At the r2SCAN ΔSCF on r2SCAN+rVV10 geometries level, a surface Cu atom (bonded to H and 9 Cu, and to Si of the adsorbate; level with the adsorbate-free surface's top heavy atom; one of 2 alike) beside intact adsorbed SiH3(NEt2) on clean Cu(111) surface (adsorbate coverage of 1.14 per nm²) (remark: its lab check passed, but had no case like this) shows a core-level Cu 2p3/2 binding energy (from the Fermi level, calibrated to one measured line) of 933.38 eV, a core-level Cu 2p3/2 binding-energy shift (relative to the substrate's own line) of 0.58 eV, an initial-state part of the Cu 2p3/2 shift (relative to the substrate's own line) of 0.78 eV and a final-state (screening) part of the Cu 2p3/2 shift (relative to the substrate's own line) of -0.20 eV.